D024 ZrPd3 [P63/mmc], (0001) surface, 11.5 Å film / r2SCAN meta-GGA / density of states within about 0.2 eV of the Fermi energy 0.194 states/eV per atom
Y₃AlN [No. 221], silicon substitutional on aluminum (Si_Al), 1/8 substitution / r2SCAN meta-GGA / lattice parameter a 4.758 angstrom / ⟨d⟩ from the doped site to its 12 NNs 3.348 angstrom / ΔV_atom/V_atom -0.676 %